First-principles data

Within r2SCAN+rVV10, CuRh2Te4 [C2/m] is found to have a magnetization M of 0.00 Bohr magnetons per atom.
Li2MgAl20 intermetallic [Cmmm, orthorhombic] was studied in DFT (r2SCAN), where its mass density equals 2.58 g/cc, its energy relative to competing phases equals 11 meV per atom, its cohesive energy equals 3.36 eV per atom and its electronic density of states at the Fermi level N(E_F) equals 0.35 per eV per atom.
Within r2SCAN+rVV10, CdSc7In8Te16 (cadmium scandium indium telluride) [C2/m, monoclinic] is found to have a heat of formation of -0.91 eV per atom.
Mo4PdAuN2 (molybdenum palladium gold nitride) [P2/m, monoclinic] was studied in DFT (r2SCAN), where its calculated band gap equals 0.00 eV.
Cd(OH)Cl [R-3m, rhombohedral] was studied in HSE06+D3, where its mass density equals 4.47 g/cc and its energy relative to competing phases equals 85 meV per atom.
Al39HfN40 (aluminum hafnium nitride) [Cm, monoclinic] was studied in DFT (r2SCAN), where its mass density equals 3.53 g/cc, its energy relative to competing phases equals 42 meV per atom and its cohesive energy equals 5.82 eV per atom.
Within DFT (r2SCAN), Na10LiAl11O22 [Cm] is found to have a calculated band gap of 3.65 eV.
Within DFT (r2SCAN), La4Nd2O9 (lanthanum neodymium oxide) [C2/m, monoclinic] is found to have a mass density of 6.78 g/cc and an energy relative to competing phases of 4 meV per atom.
Within r2SCAN+rVV10, CsLaMgTe3 [Cmcm] is found to have a magnetization M of 0.00 Bohr magnetons per atom.
The (1-20) facet of Ti9N7 (titanium nitride) [P-1, triclinic] was studied in DFT (r2SCAN), where its electron work function equals 3.02 eV.
Within DFT (r2SCAN), Bi4B6O15 [C2/c] is found to have a heat of formation of -2.12 eV per atom.
Within DFT (r2SCAN), La4CuAu2As8 (lanthanum copper gold arsenide) [P1, triclinic] is found to have a bulk elastic modulus of 72 GPa.
FeAl intermetallic [Imma, orthorhombic] was studied in DFT (r2SCAN), where its elastic shear modulus equals 78 GPa and its Young modulus equals 198 GPa. In experiments on FeAl (ordered bcc, Pm-3m), the Young's modulus is 263 GPa.
Within r2SCAN+rVV10, Zr3Te4 (zirconium telluride) [P63/m, hexagonal] is found to have a heat of formation of -1.08 eV per atom.
Within DFT (r2SCAN), TaWCN [Pmm2, orthorhombic] is found to have a heat of formation of -0.72 eV per atom.
ErTi31C31H [C2/m, monoclinic] was studied in DFT (r2SCAN), where its heat of formation equals -0.94 eV per atom.
Within DFT (r2SCAN), the (21-31) facet of TlBa2NbO6 (thallium barium niobium oxide) [R-3, rhombohedral] is found to have a γ_surf of 1.05 J m-2.
The (111) facet of TaWB2 (tantalum tungsten boride) [Amm2, orthorhombic] was studied in DFT (r2SCAN), where its r2SCAN molecular adsorption energy of N2 equals -0.75 eV.
NaLa10Ru4Rh6Si9 [I4mm, tetragonal] was studied in DFT (r2SCAN) (remark: the magnetic order is undecided), where its max. atomic moment equals 0.21 μB, its magnetisation μ_0M equals 0.03 T and its absolute value of the spin polarization at E_F equals 10 %.
Within r2SCAN+rVV10, ZnAl6As4Se4 [F-43m] is found to have a magnetization M of 0.00 Bohr magnetons per atom.
The (10-10) facet of C14 MgCo2 was studied in DFT (r2SCAN), where its γ_surf equals 1.55 J m-2.
Within HSEsol, CuMg2W4SbO16 [P2/c, monoclinic] is found to have a magnetization M of 0.00 Bohr magnetons per atom.
Cs7Ca2H11 (cesium calcium hydride) [C2/m, monoclinic] was studied in r2SCAN+rVV10, where its magnetization M equals 0.00 Bohr magnetons per atom.
Within r2SCAN+rVV10, Na16Hg3Te8 (sodium mercury telluride) [R-3m, rhombohedral] is found to have a magnetization M of 0.00 Bohr magnetons per atom.